Computed values

| compound | space group | case | functional | remark | result |
|---|---|---|---|---|---|
| TiMgF6 | Fm-3m | - | mBEEF | - | volume 14.2 Å³/atom |
| LaIrGe | P4/nmm | - | DFT-r2SCAN | - | density of states within about 0.2 eV of the Fermi level 0.610 states/eV per atom |
| RuAs4 | P-1 | - | DFT-r2SCAN | - | electron effective mass 0.42 m_e |
| CuPdLa2Ge2 | P-6m2 | - | DFT-r2SCAN | - | volume 22.7 Å³/atom |
| Ca3YLu2Rh6 | Cmmm | - | vdW-DF-cx | doubtful: it includes the strain energy of another functional's geometry | formation energy -0.66 eV/atom |
| Mo2ZrO8 | C2/m | - | DFT (LDA) | doubtful: it includes the strain energy of another functional's geometry | formation energy -2.63 eV/atom |
| Sr2Ge3Al | P-6m2 | - | DFT-r2SCAN | - | volume 25.5 Å³/atom |
| Ge2Si3 | Imma | - | DFT-r2SCAN | - | transverse speed of sound in a polycrystal 4.218 km/s; elastic Debye temperature 501.8 K |
| Al2FeMn | P4/mmm | biaxial ε_∥ = +2%, (100) plane | MACE-MPA-0 (machine-learned potential) | - | energy relative to the unstrained cell 4.722 meV/atom; mean in-plane stress, positive in tension 3.053 GPa |
| AuGaO2 | P63/mmc | - | DFT-r2SCAN | - | volume 12.0 Å³/atom |
| In2AlGaS2Te2 | Pm | - | DFT-PBEsol | - | volume 25.3 Å³/atom |
| Al2GaN2P | Cm | biaxial ε_∥ = -1.2%, (100) plane | DFT-r2SCAN | - | energy relative to the unstrained cell 3.878 meV/atom; mean in-plane stress, positive in tension -3.819 GPa |
| double perovskite TaAlSr2O6 | - | - | Hartree-Fock | - | calculated band gap 13.74 eV |
| Al2CS | P-4m2 | - | LC-ωPBE | - | calculated band gap 5.71 eV |
| AuLaSbH | P3m1 | - | DFT-HSE06 | - | volume 20.8 Å³/atom |
| Al5Ga2P4Sb3 | R3m | - | PBE0+SOC | - | calculated band gap 0.98 eV |
| Cs2KAuF6 | Fm-3m | - | DFT-r2SCAN | doubtful: a missing or small moment may come from starting with too little spin, or none | density of states within about 0.2 eV of the Fermi level 1.052 states/eV per atom |
| Au3Ir | I4/mmm | - | DFT-PBEsol | - | density of states within about 0.2 eV of the Fermi level 1.086 states/eV per atom; mean Fermi velocity 2.734 10⁵ m/s; shear modulus (Hill average) 41.18 GPa; Young's modulus (Hill average) 116.1 GPa; elastic constant C11 248.1 GPa; elastic constant C12 189.5 GPa |
| Cu2PdFe | P4mm | +2% uniaxial strain parallel to [100] | DFT (LDA) | - | density of states within about 0.2 eV of the Fermi level 0.664 states/eV per atom; mean Fermi velocity 3.850 10⁵ m/s; spin polarisation near the Fermi level -48.17 %; largest spin moment on one atom 2.681 μB |
| Rh2LaB2O | I4/mmm | sheared by +1.5% between the [110] and [001] axes | vdW-DF3-opt1 | - | calculated band gap 0.00 eV |
| WC-type RuB | - | biaxial ε_∥ = +1.2%, (11-20) plane | DFT-HSE06 | - | calculated band gap 0.00 eV |
| PdFr2H6 | Fm-3m | P = 4 GPa | DFT-HSE06 | - | calculated band gap 4.12 eV |
| Mg4VO5 | I4/m | - | DFT-r2SCAN | not the ground state | magnetic moment 0.30 μB/atom |
| VTaGe4 | C2/m | - | BEEF-vdW | - | formation energy -0.09 eV/atom |